DFT results

[LAK on r2SCAN geometries] BAs (F-43m) with Mg on 3.12% of the B sites (1.1×10²¹ cm⁻³), periodic array of neutral dopants, at the undoped r2SCAN lattice, no spin-orbit coupling (remark: not checked against measurements): unfolded spectral weight at the Fermi level = 61 %, Mg contribution to the band at the Fermi level = 3.1 %, band weight on replaced host atom (undoped, at FS) = 1.4 %
[TASK on r2SCAN geometries] CdTe (F-43m) with Cu on 3.12% of the Cd sites (4.5×10²⁰ cm⁻³), periodic array of neutral dopants, at the undoped r2SCAN+rVV10 lattice, no spin-orbit coupling (remark: not checked against measurements): unfolded spectral weight at the Fermi level = 65 %, Cu contribution to the band at the Fermi level = 22 %, band weight on replaced host atom (undoped, at FS) = 0.5 %
[TASK on r2SCAN geometries] rhombohedral InGaZnO₄ (R3m) with V substituting for 11.1% of the Zn (1.4×10²¹ dopants per cm³), crystal with Ga and Zn in separate layers, periodic array of neutral dopants, at the undoped r2SCAN lattice, no spin-orbit coupling (remark: not checked against measurements): unfolded spectral weight at the Fermi level = 78 %, V contribution to the band at the Fermi level = 13 %, band weight on replaced host atom (undoped, at FS) = 0.8 %
[HSE06 on r2SCAN geometries] F-43m GaSb with [Se_Sb] = 1.1×10²¹ cm⁻³ (6.25% of Sb sites), periodic array of neutral dopants, at the undoped r2SCAN+rVV10 lattice, no spin-orbit coupling (remark: not checked against measurements): unfolded spectral weight at the Fermi level = 61 %, Se contribution to the band at the Fermi level = 7.0 %, band weight on replaced host atom (undoped, at FS) = 3.3 %
[HSE06 on r2SCAN geometries] AlAs (F-43m) with Si on 6.25% of the As sites (1.4×10²¹ cm⁻³), periodic array of neutral dopants, at the undoped r2SCAN lattice, no spin-orbit coupling (remark: not checked against measurements): unfolded spectral weight at the Fermi level = 67 %, Si contribution to the band at the Fermi level = 14 %, band weight on replaced host atom (undoped, at FS) = 5.1 %
[TASK on r2SCAN geometries] orthorhombic Pmc2₁ MgZnO₂ with Ce at 2.6×10²¹ cm⁻³ on 12.5% of Mg sites, ordered alloy, periodic array of neutral dopants, at the undoped r2SCAN lattice, no spin-orbit coupling (remark: not checked against measurements): unfolded spectral weight at the Fermi level = 69 %, Ce contribution to the band at the Fermi level = 30 %, band weight on replaced host atom (undoped, at FS) = 0.8 %